[r2SCAN+rVV10] tetragonal CsSnI3: NN Sn–I separation = 3.10 Å, NN Cs–I separation = 3.92 Å
[r2SCAN+rVV10] monoclinic potassium cerium neptunium sulfide K2Ce2NpS6 (C2/m, #12): NN Np–S separation = 2.71 Å, NN Ce–S separation = 2.83 Å, NN K–S separation = 3.21 Å
[r2SCAN meta-GGA] tetragonal GdU4N4S5 (I4/mmm, #139): NN U–N separation = 2.20 Å, NN Gd–S separation = 2.69 Å, NN U–S separation = 2.93 Å
[r2SCAN+rVV10] RbSrIrCl6 (P312): NN Ir–Cl separation = 2.36 Å, NN Sr–Cl separation = 2.87 Å, NN Rb–Cl separation = 3.23 Å
[r2SCAN meta-GGA] Ca3LaB24 (Cmmm): first-neighbor distance r(B–B) = 1.66 Å, NN Ca–B separation = 3.02 Å, NN La–B separation = 3.04 Å
[r2SCAN meta-GGA] Ca2LaAg9 (R-3m): first-neighbor distance r(Ag–Ag) = 2.82 Å, NN Ca–Ag separation = 3.28 Å, NN La–Ag separation = 3.28 Å
[r2SCAN+rVV10] monoclinic C10H11N3O (Cc, #9): NN H–N separation = 1.04 Å, NN C–H separation = 1.08 Å, NN C–O separation = 1.23 Å, NN C–N separation = 1.29 Å, first-neighbor distance r(C–C) = 1.35 Å
[r2SCAN meta-GGA] tetragonal VCoRhZn intermetallic (P4mm, #99): NN V–Co separation = 2.48 Å, NN Co–Zn separation = 2.53 Å, NN V–Rh separation = 2.54 Å
[r2SCAN meta-GGA] trigonal copper zinc palladium fluoride CuZnPdF6 (P-31c, #163): NN Cu–F separation = 2.02 Å, NN Zn–F separation = 2.03 Å, NN Pd–F separation = 2.19 Å
[r2SCAN meta-GGA] orthorhombic Sc11Ni4Cu9 intermetallic (Cmmm, #65): NN Sc–Ni separation = 2.57 Å, NN Ni–Cu separation = 2.59 Å, first-neighbor distance r(Cu–Cu) = 2.72 Å, NN Sc–Cu separation = 2.76 Å
[r2SCAN meta-GGA] rhombohedral Mg2Pd4AuBi intermetallic (R-3m, #166): NN Mg–Pd separation = 2.68 Å, NN Pd–Au separation = 2.78 Å, NN Pd–Bi separation = 2.82 Å
[r2SCAN+rVV10] monoclinic strontium lanthanum phosphide SrLa5P6 (C2/m, #12): NN La–P separation = 2.96 Å, NN Sr–P separation = 3.10 Å
[r2SCAN+rVV10] rhombohedral sodium lithium neptunium bromide NaLi2NpBr6 (R3, #146): NN Li–Br separation = 2.67 Å, NN Na–Br separation = 2.88 Å, NN Np–Br separation = 2.88 Å
[r2SCAN meta-GGA] cubic magnesium antimonide Mg7Sb (Fm-3m, #225): first-neighbor distance r(Mg–Mg) = 3.18 Å, NN Mg–Sb separation = 3.18 Å
[r2SCAN+rVV10] tetragonal LaPoCl (P4/nmm, #129): NN La–Cl separation = 3.03 Å, NN La–Po separation = 3.40 Å
[r2SCAN meta-GGA] KNaTlF5 (C2/c): NN Tl–F separation = 2.15 Å, NN Na–F separation = 2.16 Å, NN K–F separation = 2.66 Å